Computed values

r2SCAN run on cubic cadmium telluride (F-43m), (111) CTB, a rotation twin, under 3% compressive strain along the plane's normal, counting the work against that constant stress, repeated every 36 Å (remark: not checked against measurements; a shift away from the gap comes only from the repetition) finished: calculated band gap narrowing = -0.013 eV, valence band edge relative to the perfect crystal's = -0.005 eV, conduction band edge relative to the perfect crystal's = 0.007 eV
TASK on r2SCAN geometries run on hexagonal silicon carbide (P63mc), SSSF (2,4) on (0001), 6H polytype, Zhdanov numbers counted towards the Si face, repeated every 45 Å (remark: not checked against measurements) finished: calculated band gap narrowing = 0.176 eV, valence band edge relative to the perfect crystal's = 0.013 eV, conduction band edge relative to the perfect crystal's = -0.162 eV
TASK on r2SCAN geometries run on cubic lead telluride (Fm-3m), (111) CTB centred on an anion layer, repeated every 30 Å (remark: not checked against measurements) finished: calculated band gap narrowing = 0.102 eV, valence band edge relative to the perfect crystal's = 0.033 eV, conduction band edge relative to the perfect crystal's = -0.070 eV
HSE06 on r2SCAN geometries run on cubic gallium nitride (F-43m), (111) lamella of four hexagonal-stacked layers, both faces together, repeated every 49 Å (remark: not checked against measurements; a shift away from the gap comes only from the repetition) finished: calculated band gap narrowing = 0.070 eV, valence band edge relative to the perfect crystal's = 0.079 eV, conduction band edge relative to the perfect crystal's = 0.009 eV
TASK on r2SCAN geometries run on cubic boron arsenide (F-43m), shifted (110) antiphase boundary, repeated every 31 Å (remark: not checked against measurements) finished: calculated band gap narrowing = 0.219 eV, valence band edge relative to the perfect crystal's = 0.119 eV, conduction band edge relative to the perfect crystal's = -0.101 eV
TASK on r2SCAN geometries run on cubic boron nitride (F-43m), APB on (110), after sliding sideways from the ideal structure, repeated every 30 Å (remark: not checked against measurements) finished: calculated band gap narrowing = 1.516 eV, valence band edge relative to the perfect crystal's = 1.438 eV, conduction band edge relative to the perfect crystal's = -0.077 eV
HSE06 on r2SCAN geometries run on cubic zinc telluride (F-43m), three-layer twin on (111), both faces together, repeated every 53 Å (remark: not checked against measurements; a shift away from the gap comes only from the repetition) finished: calculated band gap narrowing = -0.001 eV, valence band edge relative to the perfect crystal's = 0.006 eV, conduction band edge relative to the perfect crystal's = 0.008 eV
TASK on r2SCAN geometries run on cubic gallium arsenide (F-43m), (111) CTB, a rotation twin, under 2% compressive biaxial strain in the plane, repeated every 36 Å (remark: not checked against measurements; a shift away from the gap comes only from the repetition) finished: calculated band gap narrowing = 0.004 eV, valence band edge relative to the perfect crystal's = 0.010 eV, conduction band edge relative to the perfect crystal's = 0.006 eV
r2SCAN run on hexagonal indium nitride (P63mc), I1-type BSF on (0001), under 2% tensile biaxial strain in the plane, repeated every 48 Å (remark: not checked against measurements) finished: calculated band gap narrowing = 0.081 eV, valence band edge relative to the perfect crystal's = 0.078 eV, conduction band edge relative to the perfect crystal's = -0.003 eV
HSE06 on r2SCAN geometries run on AlAs (F-43m), intrinsic stacking fault on (111), under 2% compressive biaxial strain in the plane, repeated every 46 Å (remark: not checked against measurements; a shift away from the gap comes only from the repetition) finished: calculated band gap narrowing = -0.015 eV, valence band edge relative to the perfect crystal's = 0.026 eV, conduction band edge relative to the perfect crystal's = 0.040 eV
HSE06 on r2SCAN geometries run on cubic silicon (Fd-3m), (111) CTB, under 3% tensile strain along the plane's normal, counting the work against that constant stress, repeated every 36 Å (remark: not checked against measurements; a shift away from the gap comes only from the repetition) finished: calculated band gap narrowing = -0.029 eV, valence band edge relative to the perfect crystal's = 0.026 eV, conduction band edge relative to the perfect crystal's = 0.055 eV
TASK on r2SCAN geometries run on AlN (P63mc), I2 stacking fault on (0001), under 2% compressive biaxial strain in the plane, repeated every 50 Å (remark: not checked against measurements) finished: calculated band gap narrowing = 1.019 eV, valence band edge relative to the perfect crystal's = 0.160 eV, conduction band edge relative to the perfect crystal's = -0.859 eV
TASK on r2SCAN geometries run on cubic gallium antimonide (F-43m), extrinsic stacking fault (ESF) on (111), repeated every 57 Å (remark: not checked against measurements; a shift away from the gap comes only from the repetition) finished: calculated band gap narrowing = 0.007 eV, valence band edge relative to the perfect crystal's = 0.017 eV, conduction band edge relative to the perfect crystal's = 0.011 eV
TASK on r2SCAN geometries run on cubic germanium (Fd-3m), three-layer twin on (111), both faces together, repeated every 59 Å (remark: not checked against measurements) finished: calculated band gap narrowing = 0.070 eV, valence band edge relative to the perfect crystal's = 0.028 eV, conduction band edge relative to the perfect crystal's = -0.041 eV
HSE06 on r2SCAN geometries run on cubic magnesium oxide (Fm-3m), (111) CTB centred on an anion layer, repeated every 29 Å (remark: not checked against measurements) finished: calculated band gap narrowing = 0.357 eV, valence band edge relative to the perfect crystal's = 0.354 eV, conduction band edge relative to the perfect crystal's = -0.003 eV, calculated band gap without the fault = 6.539 eV
HSE06 on r2SCAN geometries run on GaP (F-43m), antiphase boundary on (110), after sliding sideways from the ideal structure, under 2% tensile biaxial strain in the plane, repeated every 28 Å (remark: not checked against measurements) finished: calculated band gap narrowing = 0.568 eV, valence band edge relative to the perfect crystal's = 0.372 eV, conduction band edge relative to the perfect crystal's = -0.197 eV, calculated band gap without the fault = 2.118 eV
HSE06 on r2SCAN geometries run on hexagonal cadmium sulfide (P63mc), I3 stacking fault, also called T2, on the (0001) plane, repeated every 54 Å finished: calculated band gap narrowing = 0.021 eV, valence band edge relative to the perfect crystal's = 0.007 eV, conduction band edge relative to the perfect crystal's = -0.014 eV, calculated band gap without the fault = 2.194 eV
TASK on r2SCAN geometries run on hexagonal indium phosphide (P63mc), extrinsic stacking fault (ESF) on (0001), repeated every 51 Å (remark: not checked against measurements; a shift away from the gap comes only from the repetition) finished: calculated band gap narrowing = 0.028 eV, valence band edge relative to the perfect crystal's = -0.003 eV, conduction band edge relative to the perfect crystal's = -0.032 eV
TASK on r2SCAN geometries run on cubic carbon (Fd-3m), (111) CTB, under 3% tensile strain along the plane's normal, counting the work against that constant stress, repeated every 36 Å (remark: not checked against measurements; a shift away from the gap comes only from the repetition) finished: calculated band gap narrowing = -0.040 eV, valence band edge relative to the perfect crystal's = 0.018 eV, conduction band edge relative to the perfect crystal's = 0.058 eV
TASK on r2SCAN geometries run on hexagonal beryllium oxide (P63mc), I3 stacking fault, also called T2, on the (0001) plane, repeated every 52 Å (remark: not checked against measurements) finished: calculated band gap narrowing = 0.076 eV, valence band edge relative to the perfect crystal's = 0.027 eV, conduction band edge relative to the perfect crystal's = -0.049 eV
TASK on r2SCAN geometries run on cubic zinc sulfide (F-43m), intrinsic-type stacking fault on the (111) plane, under 2% compressive biaxial strain in the plane, repeated every 44 Å (remark: not checked against measurements; a shift away from the gap comes only from the repetition) finished: calculated band gap narrowing = -0.007 eV, valence band edge relative to the perfect crystal's = 0.003 eV, conduction band edge relative to the perfect crystal's = 0.009 eV
r2SCAN run on cubic aluminum antimonide (F-43m), intrinsic-type stacking fault on the (111) plane, under 2% tensile biaxial strain in the plane, repeated every 49 Å (remark: not checked against measurements; a shift away from the gap comes only from the repetition) finished: calculated band gap narrowing = 0.108 eV, valence band edge relative to the perfect crystal's = -0.005 eV, conduction band edge relative to the perfect crystal's = -0.112 eV
TASK on r2SCAN geometries run on cubic zinc selenide (F-43m), (111) CTB, a rotation twin, under 2% tensile biaxial strain in the plane, repeated every 36 Å (remark: not checked against measurements; a shift away from the gap comes only from the repetition) finished: calculated band gap narrowing = -0.014 eV, valence band edge relative to the perfect crystal's = -0.004 eV, conduction band edge relative to the perfect crystal's = 0.010 eV
r2SCAN run on CdSe (F-43m), extrinsic stacking fault on (111), repeated every 57 Å (remark: not checked against measurements; a shift away from the gap comes only from the repetition) finished: calculated band gap narrowing = -0.003 eV, valence band edge relative to the perfect crystal's = 0.005 eV, conduction band edge relative to the perfect crystal's = 0.007 eV